Calculated properties

Calculations on the tetragonal ReRuAl (100) surface (space group P4mm) with DFT-PBEsol yield an E_surf of 3.1 J m-2. Calculations on the hexagonal RhSn (0001) surface (space group P6/mmm) with DFT (r2SCAN) yield an E_surf of 1.3 J m-2. With DFT-PBEsol, we obtain for the (113) surface of LiNiRhSb (space group P4/nmm) (no spin) an E_surf of 1.3 J m-2. With DFT (r2SCAN), we obtain for the (111) surface of Cr2AlB2 (space group Cmmm) an E_surf of 2.4 J m-2. With DFT (r2SCAN), we obtain for the (012) surface of CaLaAgSeS2 (space group Pnma) an E_surf of 0.7 J m-2. Calculations on the (112) surface of PrRe2SiC (space group Cmcm) with DFT (r2SCAN) yield an E_surf of 1.9 J m-2. Calculations on the tetragonal Ta₁₃Nb₂ (101) surface (space group P4₂/mnm) with DFT-PBEsol yield an E_surf of 2.7 J m-2. Calculations on the triclinic NiMn₂GaO₆ (10-14) surface (space group P1) with DFT (r2SCAN) yield an E_surf of 1.3 J m-2. Calculations on the rhombohedral Mn₂Al₈C₅ (10-14) surface (space group R-3m) with DFT (r2SCAN) yield an E_surf of 1.4 J m-2. Calculations on the triclinic YMg₅Al₉C₁₀ (001) surface (space group P1) with DFT (r2SCAN) yield an E_surf of 1.3 J m-2. Calculations on the rhombohedral Pd₂Be (0001) surface (space group R-3m) with DFT (r2SCAN) yield an E_surf of 1.0 J m-2. Calculations on the orthorhombic Ho₂Al (101) surface (space group Pnma) with DFT (r2SCAN) yield an E_surf of 1.2 J m-2. With DFT (r2SCAN), we obtain for the monoclinic yttrium molybdate (110) surface (space group C2/c) an E_surf of 0.5 J m-2. With DFT (r2SCAN), we obtain for the orthorhombic Tl₂SiO₃ (100) surface (space group Cmc2₁) an E_surf of 0.1 J m-2. Calculations on the (101) surface of Cs4CdZnSn2 (space group P42/m) with r²SCAN+rVV10 (remark: may be polar) yield an E_surf of 0.4 J m-2. Calculations on the (0001) surface of Mg2AlB4O (space group R-3m) with DFT (r2SCAN) yield an E_surf of 0.9 J m-2. Calculations on the trigonal ScAl₃Se₆ (21-31) surface (space group P-31c) with DFT (r2SCAN) yield an E_surf of 0.3 J m-2. Calculations on the (0001) surface of Ba5Pd4Cu4 (space group R-3m) with r²SCAN+rVV10 yield an E_surf of 0.3 J m-2. Calculations on the tetragonal ordered In₀.₈Ga₀.₂N (312) surface (space group I-4) with r²SCAN+rVV10 yield an E_surf of 1.8 J m-2. With DFT (r2SCAN), we obtain for the cubic magnesium chloride (210) surface (space group Fd-3m) an E_surf of 0.4 J m-2. Calculations on the (010) surface of Ti3SnO8 (space group Immm) with r²SCAN+rVV10 yield an E_surf of 0.9 J m-2. Calculations on the orthorhombic RbPrCdS₃ (010) surface (space group Cmcm) with r²SCAN+rVV10 yield an E_surf of 0.3 J m-2. With DFT (r2SCAN), we obtain for the monoclinic Sr₄Si₄C₃ (010) surface (space group P2₁) (remark: may be polar) an E_surf of 0.6 J m-2. Calculations on the orthorhombic ZnAl₃As₃S (120) surface (space group Pmn2₁) with DFT (r2SCAN) yield an E_surf of 0.6 J m-2. Calculations on the (110) surface of LiCd3 (space group Pm-3m) with DFT (r2SCAN) yield an E_surf of 0.6 J m-2. Calculations on the tetragonal La₃Ti₄Si₂N₁₁ (001) surface (space group P4bm) with DFT (r2SCAN) (remark: may be polar) yield an E_surf of 1.6 J m-2. Calculations on the hexagonal Co₃Sn₂Ge (10-11) surface (space group P6/mmm) with DFT (r2SCAN) yield an E_surf of 1.1 J m-2. With DFT (r2SCAN), we obtain for the monoclinic lanthanum orthoantimonate (210) surface (space group P2₁/c) an E_surf of 1.2 J m-2. Calculations on the rhombohedral Sr₂BeAl (0001) surface (space group R3m) with DFT (LDA) yield an E_surf of 0.3 J m-2. With r²SCAN+rVV10, we obtain for the (101) surface of Ca4Al2Ge2O10(O2) (space group P1) (remark: may be polar) an E_surf of 1.4 J m-2. Calculations on the orthorhombic Pd₂B (101) surface (space group Pnnm) with DFT (r2SCAN) yield an E_surf of 1.7 J m-2. Calculations on the cubic ordered Hf₀.₅Ti₀.₅Nb (100) surface (space group F-43m) with DFT (r2SCAN) yield an E_surf of 2.0 J m-2.